Calculated properties

According to PET-MAD corrected by r2SCAN, ThTiO4 (I4_1/amd) (temperature: 1200) has a max(αa, αb, αc) − min(αa, αb, αc) for 300–1200 K (MD, DFT-corrected potential) of 5.3 ppm/°C and a magnitude of the average coefficient of linear thermal expansion between 300 and 1200 K of 4.3 ppm/°C.
At the PET-MAD corrected by r2SCAN level, HfSiO4 (I41/amd) (temperature: 1200) shows a max(αa, αb, αc) − min(αa, αb, αc) for 300–1200 K (MD, DFT-corrected potential) of 3.2 ppm/°C and a magnitude of the average coefficient of linear thermal expansion between 300 and 1200 K of 5.3 ppm/°C.